First-principles data

compound & symmetry & case & theory & result \\
\hline
cadmium oxide & Fm-3m, No. 225 & -2.25% biaxial strain in the (110) plane & mBEEF & elastic strain energy 9.164 meV/atom; ⟨σ$_{∥}$⟩ (tension positive) -4.805 GPa \\
CsRbCd$_{2}$P$_{2}$ & P4mm, No. 99 & +0.8% biaxial strain in the (001) plane & r2SCAN+D4+SOC & elastic strain energy 0.740 meV/atom; ⟨σ$_{∥}$⟩ (tension positive) 0.505 GPa \\
In$_{3}$Al$_{2}$P$_{2}$As$_{3}$ & R3m, No. 160 & +0.5% biaxial strain in the (0001) plane & DFT (PBEsol) & elastic strain energy 0.529 meV/atom; ⟨σ$_{∥}$⟩ (tension positive) 0.677 GPa \\
zinc-blende magnesium selenide & - & +2% biaxial strain in the (110) plane & r2SCAN meta-GGA & elastic strain energy 5.525 meV/atom; ⟨σ$_{∥}$⟩ (tension positive) 1.707 GPa \\
InGaAl3P5 & Imm2, orthorhombic & -0.5% biaxial strain parallel to (001) & MACE-MPA-0+D3(BJ) (machine-learned potential) & elastic strain energy 0.359 meV/atom; ⟨σ$_{∥}$⟩ (tension positive) -0.538 GPa \\
antiperovskite Sr3PbO & Pm-3m & +2% biaxial strain in the (110) plane, other dimensions held & r2SCAN meta-GGA & elastic strain energy 7.893 meV/atom; ⟨σ$_{∥}$⟩ (tension positive) 2.182 GPa \\
GeSi$_{3}$ & I-42d, No. 122 & +1.5% uniaxial strain along [100] & r2SCAN meta-GGA & elastic strain energy 1.877 meV/atom; uniaxial stress (tension positive) 1.954 GPa \\
ZnAl2O4 spinel & Fd-3m & -0.75% uniaxial strain along [111] & r2SCAN+D3(BJ) & elastic strain energy 0.601 meV/atom; uniaxial stress (tension positive) -2.747 GPa \\